First-principles data

Pd6Sn2P (space group P31m), neutral Pd vacancy (10-fold site), 27-atom cell / HISS / density of states within about 0.4 eV of the Fermi level 0.219 states/eV per atom
SrPd4In (space group F-43m), Cu substituting for Pd, 1 in 16 / PBEsol / density of states within about 0.4 eV of the Fermi level 0.429 states/eV per atom
ordered W0.5Mo0.5S0.5Se1.5 (space group P21/m), freestanding sheet, 1-layer / rVV10 (remark: doubtful) / ionization potential 5.63 eV
rutile VO2 (space group P42/mnm), (101) surface, 9.5 Å film / r2SCAN / surface energy 0.97 J/m2
tetragonal scheelite VBiO4 / MACE-MPA-0+D3(BJ) (machine-learned potential) / elastic constant C44 48.32 GPa / Poisson's ratio (Hill average) 0.338 / longitudinal speed of sound in a polycrystal 5.384 km/s / transverse speed of sound in a polycrystal 2.661 km/s / elastic Debye temperature 379.6 K
GaZr4Si (space group I422) / PBEsol / density of states within about 0.4 eV of the Fermi level 0.832 states/eV per atom
Fe3Cr5 (space group Cmmm) / r²SCAN+rVV10 / magnetic moment 0.86 μB/atom
PtCoLa2Ge4(110) surface (space group Amm2), 4.6 Å thick / PBEsol / calculated band gap 0.00 eV